{"formula": "monoclinic TaWCr₂C₄ (tantalum tungsten chromium carbide)", "sg": "C2/m", "xc": "hybrid DFT (HSE06)", "magnetic moment [μB/atom]": 0.61}